Compound, Space group, Functional, Remark, Energy of mixing from LiF and NaF in the Fm-3m structure [meV/atom]
Na3LiF4, Pm-3m, PBE+D3(BJ), doubtful: it includes the strain energy of another functional's geometry, 51.39